Calculated properties

Within band alignment (HSE06, as a correction to r²SCAN+rVV10), the (0001) facet of lithium bismuth cadmium chloride LiBiCdCl₆ [P312] (against: GaAs) is found to have a ΔEc relative to GaAs (HSE06) of -0.80 eV, a hole barrier height Φh from GaAs (HSE06) of 3.23 eV and a barrier height min(Φe, Φh) from GaAs at the HSE06 level of -0.80 eV.
Within band alignment (HSE06, as a correction to r²SCAN+rVV10), the (0001) facet of sodium lithium bismuth chloride NaLi₂BiCl₆ [R3̄] (against: GaAs) is found to have a ΔEc relative to GaAs (HSE06) of 1.13 eV, a hole barrier height Φh from GaAs (HSE06) of 2.40 eV and a barrier height min(Φe, Φh) from GaAs at the HSE06 level of 1.13 eV.